Within DFT-r2SCAN, Sm4Fe3B6 (space group C2/m) is found to have a Fermi-level density of states of 0.27 per eV per atom.
Within r²SCAN+U, sodium copper manganese chloride (NaCu2MnCl6) (space group C2/c) is found to have a Fermi-level density of states of 0.51 per eV per atom.
Ra4CmIr3O12 (space group C2/m) was studied in DFT-r2SCAN, where its Fermi-level density of states equals 0.30 per eV per atom.
the Pd-Au-Zn compound Pd4Au2Zn3 (space group C2/m) was studied in DFT-r2SCAN, where its Fermi-level density of states equals 0.32 per eV per atom.
Within DFT-r2SCAN, barium zirconium tantalum sulfide (Ba2ZrTaS6) (space group P21/c) is found to have a Fermi-level density of states of 0.22 per eV per atom.
Within DFT-r2SCAN, thallium gallium chromium oxide (Tl2GaCrO6) (space group C2/m) is found to have a Fermi-level density of states of 0.024 per eV per atom.
the Sr-Zn-In compound Sr2Zn3In6 (space group P-62m) was studied in DFT-r2SCAN, where its Fermi-level density of states equals 0.29 per eV per atom.
Within DFT-r2SCAN, the Nd-Au-In compound NdAu2In4 (space group Pnma) is found to have a Fermi-level density of states of 0.27 per eV per atom.
Y8Si3PS4 (space group R-3m) was studied in DFT-r2SCAN, where its Fermi-level density of states equals 0.18 per eV per atom.
Within r²SCAN+rVV10, cesium silver uranium sulfide (Cs2AgU3S8) (space group Cm) is found to have a Fermi-level density of states of 0.11 per eV per atom.
Within DFT-r2SCAN, the Sr-Ir-Cu compound SrIrCu3 (space group Cmcm) is found to have a Fermi-level density of states of 0.42 per eV per atom.
Sr2Ru2Ge2C (space group C2/m) was studied in DFT-r2SCAN, where its Fermi-level density of states equals 0.31 per eV per atom.